DFT results

With HSE06, we obtain for interstitial Ag (Agᵢ) in monoclinic hafnium(IV) oxide (net spin moment: 0 μB for charge +3, 1 μB for charge +2) a total mass-weighted distortion ΔQ (+3/+2) of 2.07 amu^½ Å and a peak atomic displacement for the +3/+2 charge-state pair of 0.12 Å.